Computed values

AlN (0001)A (P63mc)/RuAs2 (010) (Pnnm) heterojunction, lattice match 2 by r2SCAN+rVV10 with HSE06 band edges -> valence-band offset (film minus the substrate) -1.56 eV, conduction-band offset (film minus the substrate) 3.09 eV
ML SnSe2 contacted by TiS2 by r2SCAN+rVV10 with HSE06 band edges (remark: this method failed a lab check: a barrier's change between two contacts, against spectra) -> Schottky barrier height for electrons 0.743 eV, Schottky barrier height for holes 0.692 eV
AlSb0.75As0.25/In0.25Al0.75As0.4375Sb0.5625 heterojunction, pseudomorphic on InP(001) by HSE06 + spin-orbit coupling -> conduction-band offset (second layer minus the first layer) 0.0774 eV, valence-band offset (first layer minus the second layer) 0.0103 eV, calculated bandgap of the first layer 1.26 eV, calculated bandgap of the second layer 1.35 eV
Sr3SiO5 (110) (P4/ncc)/ZnO (10-10) (P63mc) heterojunction by r2SCAN+rVV10 with HSE06 band edges -> valence-band offset (film minus the substrate) 0.683 eV, conduction-band offset (film minus the substrate) 3.77 eV
Hf3Te2 (001) (I4/mmm) deposited on Cu (100) (Fm-3m) by r2SCAN+rVV10 -> W_sep 1.02 J/m², shortest film–substrate distance 2.69 angstrom, work function of the film minus that of the substrate -0.590 eV
Pm-3m FeCo(110) on Fd-3m Mg2GeO4(110) by r2SCAN+rVV10 (remark: this method failed a lab check: work of separation) -> W_sep 1.94 J/m²
YSi (010) (Cmcm) deposited on GeO2 (100) (P42/mnm) by r2SCAN+rVV10 (remark: this method failed a lab check: work of separation) -> W_sep 2.54 J/m²
Sc6Zn2N (No. 148) by DFT-r2SCAN -> calculated bandgap 0.00 eV
Bi2Te2Se on phosphorene by HSE06 with r2SCAN's spin-orbit shift -> calculated bandgap of the bottom layer 1.55 eV
Ti8C5 (01-12) (R-3m) deposited on NaBr (100) (Fm-3m) by r2SCAN+rVV10 (remark: this method failed a lab check: work of separation) -> W_sep 0.508 J/m²
Dy in contact with GaP (110) by r2SCAN with HSE06 band edges (remark: this method failed a lab check: a barrier's change between two contacts on one III–V crystal; this method failed a lab check: a barrier's change between two nitrides or other such compounds on Si or Ge; 4f levels left out) -> Schottky barrier height for electrons 1.29 eV, Schottky barrier height for holes 0.948 eV
KNO3 (11-20) (R3m) deposited on MgAl2Se4 (0001) (R-3m) by r2SCAN+rVV10 -> W_sep 0.158 J/m², shortest film–substrate distance 3.13 angstrom, interfacial dipole 0.00375 eV
vertical ZrS2/W0.75Mo0.25S2 heterostructure of monolayers by r2SCAN+rVV10 with HSE06 band edges (remark: this method failed a lab check: barrier for holes) -> valence-band offset (bottom layer minus the top layer) 0.990 eV
BaSe (100) (Fm-3m) deposited on Ag2SiS3 (001) (P21/c) by r2SCAN+rVV10 -> W_sep 0.748 J/m², shortest film–substrate distance 2.59 angstrom, interfacial dipole -1.81 eV
ML GaSe contacted by Ga (010) by r2SCAN+rVV10 with HSE06 band edges (remark: this method failed a lab check: a barrier's change between two contacts, against spectra) -> Schottky barrier height for electrons 1.03 eV, Schottky barrier height for holes 1.96 eV
CdCl2 (0001) (R-3m) deposited on Mg4Nb2O9 (0001) (P-3c1) by r2SCAN+rVV10 -> W_sep 0.334 J/m², shortest film–substrate distance 2.69 angstrom, interfacial dipole 0.108 eV
Al2O3 (0001) (R-3c)/BaSiO3 (001) (P212121) heterojunction by r2SCAN+rVV10 with HSE06 band edges -> valence-band offset (film minus the substrate) -0.152 eV, conduction-band offset (film minus the substrate) 1.58 eV
SrF2 (110) (Fm-3m) deposited on LaCuOS (102) (P4/nmm) by r2SCAN+rVV10 -> W_sep 0.698 J/m², shortest film–substrate distance 2.39 angstrom, interfacial dipole -1.22 eV
V6C5 (P3112) by DFT-r2SCAN -> compression modulus 250 GPa
RbLuO2 (10-14) (R-3m)/RbTmS2 (10-14) (R-3m) heterojunction by r2SCAN+rVV10 with HSE06 band edges (remark: 4f levels left out) -> valence-band offset (film minus the substrate) -0.594 eV, conduction-band offset (film minus the substrate) 1.39 eV
Fm-3m Ir(110) on I4/mmm ZrAl3(001) by r2SCAN+rVV10 -> W_sep 5.79 J/m², shortest film–substrate distance 2.39 angstrom, work function of the film minus that of the substrate 0.870 eV
KMgF3 (100) (Pm-3m) contacted by Dy (10-10) (P63/mmc) by r2SCAN+rVV10 with HSE06 band edges (remark: this method failed a lab check: a barrier's change between two metals on one substrate; 4f levels left out) -> Schottky barrier height for electrons 2.70 eV, Schottky barrier height for holes 7.10 eV
Sc6Hf2N (No. 225) by DFT-PBEsol -> mass per unit volume 5.77 g/cc, E_hull (compound itself excluded from the hull) 148 meV per atom, density of states at the Fermi energy 1.58 per eV per atom
InAs0.75P0.25/InP on InP(001) by HSE06 + spin-orbit coupling -> conduction-band offset (second layer minus the first layer) 0.352 eV, valence-band offset (first layer minus the second layer) 0.462 eV, calculated bandgap of the first layer 0.570 eV, calculated bandgap of the second layer 1.38 eV